Q: What does r2SCAN give for Mg$_3$HfPd$_4$ [No. 123]?
A: The density of states within about 0.4 eV of the Fermi level is 0.461 states/eV per atom.